DFT results

- cubic Al5S8 (space group F-43m), (001) facet, d_slab = 9.8 Å: HSE06 (remark: doubtful: it includes the strain energy of another functional's geometry) surface energy 0.08 J/m²